Task: estimate the r2SCAN+rVV10 result for AlInSeTe2 in a single α-In2Se3-type layer with bottom-up stacking Te, Al, Se, In, Te (the polar form is the one with its fourfold metal below, in the reversed form with its fourfold metal above, on the polar form's lattice) (remark: not checked against measurements).
Answer: Al–Te bond length at 6-coordinated Al 2.75 Å, Al–Se bond length at 6-coordinated Al 2.82 Å, In–Se bond length at 4-coordinated In 2.53 Å and In–Te bond length at 4-coordinated In 2.80 Å